At the harmonic transition-state theory on optB88-vdW//rev-vdW-DF2 level, the elementary step HI* + O* → OH* + I* on Al$_3$Ta(110) with Al termination (remark: the same calculation in rev-vdW-DF2 missed its lab check on barriers; the path may rise further; only an estimate, as no saddle converged) shows a log10 of the forward rate constant in s⁻¹ (200 °C, per site at unit coverages) of 13.0, a log10 of the forward rate constant in s⁻¹ (300 °C, per site at unit coverages) of 13.1, a log10 of the forward rate constant in s⁻¹ (400 °C, per site at unit coverages) of 13.1 and a log10 of the backward rate constant in s⁻¹ (300 °C, per site at unit coverages) of 3.3. According to ωB97X-D3(BJ), gaseous IrCl3⁺ (doublet, cation of: iridium trichloride) (remark: a ground state's spin is unsure) has a shortest Ir-Cl distance (center to ligand) of 2.096 Å, a longest Ir-Cl distance (center to ligand) of 2.119 Å, a smallest Cl-Ir-Cl angle of 116 degrees and a largest Cl-Ir-Cl angle of 128 degrees. According to RPBE//rev-vdW-DF2, the reaction CH3O* → CH3* + O* on Si-terminated ZrSi2(021) (axes c < a < b) (remark: not checked against measurements) has a reaction energy (each species adsorbed separately) of -1.23 eV. At the transition-state theory on HSE06-D3(BJ)//r2SCAN+rVV10 level, the reaction HfCl4 → HfCl3* + Cl* at a full inhibitor layer of HCOOH (bound by HCOOH + OH* → CHO2* + H2O; 6.7 per nm²), less one molecule per cell, on amorphous HfO$_2$ surface bearing 6.7 OH groups per nm² (10 Pa gas pressure, 1.19 nm² cell) (remark: not checked against measurements; from a constrained structure, not a true saddle; one patch of a glass that a learned potential made; with estimated vibrations) shows a Arrhenius activation energy of the reaction from the adsorbed state (250 °C) of 0.95 eV, a log10 of the rate constant of the reaction from the adsorbed state in s⁻¹ (250 °C) of 3.5 and a log10 of the forward rate per site in s⁻¹, ignoring the reverse reaction (250 °C) of 2.6.